Q: What does PET-OMat-S (machine-learned potential) give for HfZr2CN2 [I4/mmm, tetragonal]?
A: The volume is 12.3 Å³/atom.